Simulation summary

## Si(100)-(2×1):I with one I per dimer atom, etch step (*Si)2(*SiI)SiI + HF(g) → (*Si)2(*SiI)SiF + HI(g) (HF replacing I), in-plane cell area of 1.18 nm²
r2SCAN+rVV10 results
remark: includes the strain of a crowded layer
outward dipole moment of the cell at the TS relative to the unreacted surface: 0.01 e Å
transition-state Hirshfeld charge of the reacting silicon atom: 0.12 e
transition-state Hirshfeld charge of the reacting iodine atom: -0.05 e
transition-state Hirshfeld charge of the reacting fluorine atom: -0.12 e
transition-state Hirshfeld charge of the reacting hydrogen atom: 0.06 e
Δμ_⊥ per cell (outward positive, post-step minus pre-step surface, any gas product gone): -0.05 e Å